DFT results

r2SCAN meta-GGA predicts that IrNb4Ta5 in P4/mmm, No. 123 has an interband imaginary permittivity ε″ at 0.5 eV of 107, an interband imaginary permittivity ε″ at 0.75 eV of 55, an interband imaginary permittivity ε″ at 1 eV of 39, an interband imaginary permittivity ε″ at 1.25 eV of 34, an interband imaginary permittivity ε″ at 1.5 eV of 27 and an interband imaginary permittivity ε″ at 2 eV of 18.
r2SCAN meta-GGA predicts that InRhNiNb in F-43m, No. 216 has an interband imaginary permittivity ε″ at 0.5 eV of 28, an interband imaginary permittivity ε″ at 0.75 eV of 22, an interband imaginary permittivity ε″ at 1 eV of 31, an interband imaginary permittivity ε″ at 1.25 eV of 36, an interband imaginary permittivity ε″ at 1.5 eV of 28 and an interband imaginary permittivity ε″ at 2 eV of 22.
r2SCAN meta-GGA predicts that InAu6Hf2 in C2/m, No. 12 has an interband imaginary permittivity ε″ at 0.5 eV of 40, an interband imaginary permittivity ε″ at 0.75 eV of 35, an interband imaginary permittivity ε″ at 1 eV of 31, an interband imaginary permittivity ε″ at 1.25 eV of 30, an interband imaginary permittivity ε″ at 1.5 eV of 28 and an interband imaginary permittivity ε″ at 2 eV of 22.
r2SCAN meta-GGA gives Sc6Au5In in Immm an interband imaginary permittivity ε″ at 3 eV of 9.2 and an interband imaginary permittivity ε″ at 5 eV of 8.4.
r2SCAN meta-GGA gives MnNb3 in Fm-3m, No. 225 an interband imaginary permittivity ε″ at 0.5 eV of 86, an interband imaginary permittivity ε″ at 0.75 eV of 76, an interband imaginary permittivity ε″ at 1 eV of 68, an interband imaginary permittivity ε″ at 1.25 eV of 53, an interband imaginary permittivity ε″ at 1.5 eV of 42 and an interband imaginary permittivity ε″ at 2 eV of 35.
r2SCAN meta-GGA gives AlGaCo2Fe2Mn2 in P-4m2, No. 115 an interband imaginary permittivity ε″ at 0.5 eV of 33, an interband imaginary permittivity ε″ at 0.75 eV of 14, an interband imaginary permittivity ε″ at 1 eV of 18, an interband imaginary permittivity ε″ at 1.25 eV of 22, an interband imaginary permittivity ε″ at 1.5 eV of 29 and an interband imaginary permittivity ε″ at 2 eV of 24.
r2SCAN meta-GGA gives TaAu5 in P4/mmm an interband imaginary permittivity ε″ at 3 eV of 12 and an interband imaginary permittivity ε″ at 5 eV of 5.5.
r2SCAN meta-GGA predicts that Y2Rh3Ge in R-3m has an interband imaginary permittivity ε″ at 3 eV of 12 and an interband imaginary permittivity ε″ at 5 eV of 7.7.